Simulation summary

[r2SCAN+rVV10] hydroxylated m-HfO2(-111) (2.3 terminal OH nm⁻², 2.3 bridging OH nm⁻²), reaction O-H* + ZrBr4 → O-ZrBr3* + HBr (first ligand exchange), calculated in a cell of 1.31 square nanometers (remark: not checked against measurements; other bonds change too): ΔE_rxn (separated reactants → separated products) = -1.22 eV, reaction energy ΔEr before product desorption, referenced to the separated reactants = -1.89 eV, ΔE for desorption of the volatile product = 0.66 eV